[HSE06 on r2SCAN geometries] a-GaZnO (Ga:Zn = 1:5), O atom (bonded to 1 Ga and 2 Zn; 3.93 Å from the defect) at interstitial H (charge +1; as a hydroxyl; nearest metals Zn at 2.4 Å, Zn at 2.4 Å, Zn at 2.6 Å, Zn at 2.8 Å and Zn at 2.8 Å) (remark: such values missed their lab check; a learned potential made the glass; includes a lasting rearrangement of the glass): ¹⁷O quadrupolar coupling constant C_Q = 5.52 MHz
[HSE06 ΔSCF on r2SCAN+rVV10 geometries] bare Si(100), with buckled dimers (p(2×2)), Br atom (in Br3Ti; bonded to Ti) of reacted TiBr4 (split into Br3Ti (on Si) and Br (on Si)), coverage 0.85 per nm² (remark: its lab check passed, but had no case like this; other products may be lower; less sure, as electrons probably drifted into a level that the hole pulls down): Br 3d5/2 XPS binding energy referred to the vacuum level of the surface before adsorption and calibrated to a single measured peak = 74.04 eV
[rev-vdW-DF2//r2SCAN+rVV10] pristine Co(0001), reaction [C4H7O]* + HfCl4 → Cl* + [C4H7O]HfCl3* at a full inhibitor layer of butanal (bound by butanal → C4H7O* + ½ H2; 6.1 per nm²), less one molecule per cell,, 1.47 nm² supercell (remark: not checked against measurements; the reference layer relaxed to a lower form): final-state energy with products adsorbed, relative to reactants at infinite separation = -0.84 eV
[RPBE] bismuth at the coincidence-lattice interface of copper (111) with the tantalum-terminated (0001) face of WC-type TaN, one solute atom per 0.66 nm², with TaN strained -0.6% and -0.6% to fit a 4:3 surface-cell match at 30° rotation (remark: the same calculation in r2SCAN missed its lab check; an idealized interface, with no sites tried inside the TaN; the conductor would break within itself first): ΔW_sep per solute atom (Rice-Wang), solute on the TaN fracture surface, negative for embrittlement = -3.32 eV
[rev-vdW-DF2//r2SCAN+rVV10] a-SiO2 with an OH site density of 4.1 sites/nm², reaction O-H* + SiH(NMe2)3 → O-SiH(NMe2)2* + HNMe2 (SiH(NMe2)3 = tris(dimethylamino)silane) at a full inhibitor layer of (dimethylamino)trimethylsilane (bound by SiMe3(NMe2) + H* → SiC3H9* + C2H7N; 2.8 per nm²), less one molecule per cell,, 1.45 nm² supercell (remark: not checked against measurements; one patch of a glass that a learned potential made; the slab has a lower form): ΔE_rxn (separated reactants → separated products) = -0.79 eV
[scalar-relativistic CCSD(T)] neutral O atom interacting with a neutral Hg atom in vacuum, lowest state found, impact parameter b = 0, vs. Ecm (remark: not checked against measurements): closest-approach distance at 1000 eV = 0.4985 Å, closest-approach distance at 3000 eV = 0.336 Å
[HSE06 on r2SCAN+rVV10 geometries] unsupported 8-cation-layer (011) slab cleaved from ferroelectric o-ZrO2 (Pca21), c as the polar axis, biaxial strain of -3%, no adsorbates, positive and negative faces defined by the unrelaxed slab's polarization (remark: not checked against measurements; the film left that phase as it relaxed, and what it became depends on the search): surface excess energy per unit area, averaged over both sides and referenced to the equally strained crystal = 1.057 J/m^2, energy relative to the unstrained bulk monoclinic (P21/c) phase = 423.3 meV per cation, vacuum level of the positively polarized surface relative to the negatively polarized surface = 0.02 eV
[r2SCAN ΔSCF on r2SCAN+rVV10 geometries] InGaZnO4 (amorphous, 6.9 surface OH per nm²), Ga atom (in Cl2Ga; bonded to 2 Cl, and to 2 O of the surface) of reacted GaCl3 (split into Cl2Ga (on O) and Cl (on Zn)), adsorbate coverage of 0.86 per nm² (remark: its lab check passed, but had no case like this; one small patch, and a learned potential made the glass; the surface is metastable, as it has a lower form; its calibration, in a metal, may not carry over; other products may be lower): Ga 2p3/2 XPS binding energy referred to the vacuum level of the surface before adsorption and calibrated to a single measured peak = 1123.42 eV
[r2SCAN on HSE06 geometries] monoclinic hafnium oxide, Fe on the Hf site (Fe_Hf), charge 0, spin 2, about C1 symmetry, nucleus: Hf with 7 O at 2.04 to 2.23 Å, 3.13 Å from the atom with the most spin (remark: hardly checked against measurements for such a metal; the ground state is unsure; the isotropic part lacks core polarization): ¹⁷⁷Hf isotropic hyperfine parameter a_iso = 4.77 MHz, ¹⁷⁷Hf anisotropic hyperfine parameter b (A∥ = a + 2b) = 0.51 MHz
[PBEsol ΔSCF on r2SCAN+rVV10 geometries] amorphous Al2O3 with 7.2 OH per nm², C atom (in a molecule with no bond to the surface; bonded to H and 2 C; one of 5 alike) of intact adsorbed PhSH, coverage 0.90 per nm² (remark: its lab check passed, but had no case like this; one small patch, and a learned potential made the glass; the surface is metastable, as it has a lower form): C 1s XPS binding energy referred to the vacuum level of the surface before adsorption and calibrated to a single measured peak = 290.07 eV
[RPBE//r2SCAN+rVV10] amorphous Ta2O5 with 4.7 OH per nm², reaction O-H* + O-Hf(NMe2)3* → (O)2Hf(NMe2)2* + HNMe2 (later ligand exchange; following O-H* + Hf(NMe2)4 → O-Hf(NMe2)3* + HNMe2; the grafted Hf is bonded to one O and one OH of the surface), 1.27 nm² cell (remark: not checked against measurements; one patch of a glass that a learned potential made): product desorption energy = 0.84 eV
[DFT (r2SCAN)] S_Al substitutional defect at the coincidence interface between NiAl(110) and O-terminated SiO2(0001) (α-quartz), one solute atom per 1.74 nm², with SiO2 strained 2.9% and 0.8% to fit a 15:8 surface-cell match at 30° rotation (remark: not checked against measurements; an idealized interface, with no sites tried inside the SiO2; the partner has distorted; a lower, rearranged form isn't counted; the conductor would break within itself first; the fracture surfaces are metastable; the bare oxygen-rich face may have a lower form): substitutional-solute segregation energy to the NiAl fracture surface from bulk NiAl (negative for favorable segregation) = -5.02 eV
[r2SCAN+rVV10] bare Ru(0001), methoxo(methyl)bis(methylcyclopentadienyl)hafnium adsorbed on a full inhibitor layer of butanethiol (bound by BuSH → C4H9S* + ½ H2; 5.7 per nm²), less one molecule per cell,, 1.57 nm² cell (remark: not checked against measurements): molecular ΔE_ads (negative for binding) = -0.77 eV
[r2SCAN with semicore states] amorphous In2O3, O atom (bonded to 4 In at 2.08 to 2.25 Å), defect-free, quenched sample 4 (remark: such values missed their lab check; a learned potential made the glass): ¹⁷O quadrupolar coupling constant C_Q = -2.32 MHz
[rev-vdW-DF2] the reaction CHNH* → CNH* + H* on N/Ti-terminated TiN(100) (remark: this method missed its lab check): forward barrier Ea,fwd, referenced to the adsorbed reactant = 1.38 eV
[LDA on PBEsol geometries] Mo (space group Im-3m), randomly placed P atoms on Mo sites, 12.0 per 100 lattice sites: electronic density of states at the Fermi energy, N(EF) = 0.63 states/(eV atom)